Within revPBE, cubic RbPbI3 is found to have a lowest zone-center optical phonon frequency (negative if imaginary) of -26.66 cm^-1.
Within PET-OMat-S+D3(BJ) (machine-learned potential), MgZnSe2 in R-3m, #166 is found to have a ΔE_f of -0.8 eV/atom.